DFT results

1. intermetallic Ag4Co in #72: r2SCAN+SOC calculated band gap 0.00 eV
2. Ruddlesden-Popper Ba2ZrO4 in I4/mmm, +4.5% shear strain between [001] and [100]: HSE06 calculated smallest direct gap 4.784 eV, total energy per atom referenced to zero strain 5.090 meV/atom, shear component of the stress tensor 2.156 GPa